First-principles data

Q: What does DLPNO-CCSD(T)/CBS//B3LYP-D4 plus ωB97M-V/SMD solvation give for Si–Si bond cleavage in the silicon cluster model SiH3-SiH3 by HF in water (4 further explicit waters, etchant at 1 mol/L, associative path) (remark: this method missed its lab check; a structure keeps a stray imaginary mode)?
A: The ΔG(TS2) vs. separated reactants (Si-Si breaks, H transfer, 25 °C) is 109.3 kJ/mol.